DFT results

Crystal & Symmetry & System & Functional & Result \\
\hline
AlNb₄C₃ MAX phase & - & face: (0 0 1) & r²SCAN & minimum surface energy among terminations of the (001) plane 2.20 J m⁻²; (001) work function for the energetically most favorable termination 4.27 eV \\
scheelite-type SrMoO4 & I41/a & - & r2SCAN+rVV10 & minimum surface energy among terminations of the (001) plane 0.669 J m⁻² \\
InMoHf₂ & P4/mmm, no. 123 & face: (0 0 1) & r2SCAN+rVV10 & minimum surface energy among terminations of the (001) plane 1.44 J m⁻²; (001) work function for the energetically most favorable termination 4.07 eV \\
RuSc₃C₄ & Immm, no. 71 & face: (0 0 1) & PBEsol & minimum surface energy among terminations of the (001) plane 1.93 J m⁻²; (001) work function for the energetically most favorable termination 2.23 eV \\
Ru₄MnHf₅ & P4/mmm, no. 123 & face: (0 0 1) & r²SCAN & minimum surface energy among terminations of the (001) plane 1.68 J m⁻²; (001) work function for the energetically most favorable termination 3.63 eV \\
stannite Cu2ZnSiTe4 & I-42m & - & r²SCAN & minimum surface energy among terminations of the (001) plane 0.328 J m⁻² \\
CuZn2GaTe4 & I-42m & - & r2SCAN+rVV10 & minimum surface energy among terminations of the (001) plane 0.504 J m⁻² \\
Al₂ZnGeN₄ & I4̄2m, no. 121 & - & r²SCAN & minimum surface energy among terminations of the (001) plane 2.065 J m⁻² \\